DFT results

[r²SCAN] Pd₈Se (I4/mmm): Drude plasma frequency = 3.84 eV, rms electron group velocity at EF = 2.53 ×10⁵ m/s, resistivity–mean free path product (ρλ) = 9.55 ×10⁻¹⁶ Ω m², lowest plasma frequency ωp = 3.66 eV, maximum plasma energy ħω_p = 4.18 eV, electrical resistivity times electron mean free path (ρ·λ) for transport along the best axis = 7.94 ×10⁻¹⁶ Ω m²
[r²SCAN] CaPdAs (Pnma): Drude plasma frequency = 3.71 eV, rms electron group velocity at EF = 4.72 ×10⁵ m/s, resistivity–mean free path product (ρλ) = 17.5 ×10⁻¹⁶ Ω m², lowest plasma frequency ωp = 2.75 eV, maximum plasma energy ħω_p = 4.73 eV, electrical resistivity times electron mean free path (ρ·λ) for transport along the best axis = 10.4 ×10⁻¹⁶ Ω m²
[r²SCAN] Cu₂Au₃ (C2/m): Drude plasma frequency = 7.97 eV, rms electron group velocity at EF = 11.6 ×10⁵ m/s, resistivity–mean free path product (ρλ) = 9.14 ×10⁻¹⁶ Ω m², lowest plasma frequency ωp = 7.57 eV, maximum plasma energy ħω_p = 8.41 eV, electrical resistivity times electron mean free path (ρ·λ) for transport along the best axis = 8.18 ×10⁻¹⁶ Ω m²
[r²SCAN] MgAu5Ge (P4/mmm): Drude plasma frequency = 7.45 eV, rms electron group velocity at EF = 10.9 ×10⁵ m/s, resistivity–mean free path product (ρλ) = 10.2 ×10⁻¹⁶ Ω m², lowest plasma frequency ωp = 7.23 eV, maximum plasma energy ħω_p = 7.56 eV, electrical resistivity times electron mean free path (ρ·λ) for transport along the best axis = 9.94 ×10⁻¹⁶ Ω m²
[r²SCAN] LaPdAlSi₂ (I4̄m2): Drude plasma frequency = 2.56 eV, rms electron group velocity at EF = 4.29 ×10⁵ m/s, resistivity–mean free path product (ρλ) = 35.2 ×10⁻¹⁶ Ω m², lowest plasma frequency ωp = 2.34 eV, maximum plasma energy ħω_p = 2.66 eV, electrical resistivity times electron mean free path (ρ·λ) for transport along the best axis = 33.6 ×10⁻¹⁶ Ω m²
[r²SCAN] Zr₃Fe₂Pd₂As₄ (Pm): Drude plasma frequency = 1.25 eV, rms electron group velocity at EF = 2.61 ×10⁵ m/s, resistivity–mean free path product (ρλ) = 87.5 ×10⁻¹⁶ Ω m², lowest plasma frequency ωp = 0.88 eV, maximum plasma energy ħω_p = 1.50 eV, electrical resistivity times electron mean free path (ρ·λ) for transport along the best axis = 63.3 ×10⁻¹⁶ Ω m²
[r²SCAN] PdRuO₄ (Cmmm): Drude plasma frequency = 2.13 eV, rms electron group velocity at EF = 2.49 ×10⁵ m/s, resistivity–mean free path product (ρλ) = 30.2 ×10⁻¹⁶ Ω m², lowest plasma frequency ωp = 1.90 eV, maximum plasma energy ħω_p = 2.27 eV, electrical resistivity times electron mean free path (ρ·λ) for transport along the best axis = 27.4 ×10⁻¹⁶ Ω m²
[r²SCAN] ScCu₅Zn₇ (Imm2): Drude plasma frequency = 4.44 eV, rms electron group velocity at EF = 5.14 ×10⁵ m/s, resistivity–mean free path product (ρλ) = 14.1 ×10⁻¹⁶ Ω m², lowest plasma frequency ωp = 4.35 eV, maximum plasma energy ħω_p = 4.51 eV, electrical resistivity times electron mean free path (ρ·λ) for transport along the best axis = 13.6 ×10⁻¹⁶ Ω m²